Computed values

SevenNet-l3i5 (machine-learned potential) run on BaTiSb₂ (I4/mmm) finished: compression modulus = 40 GPa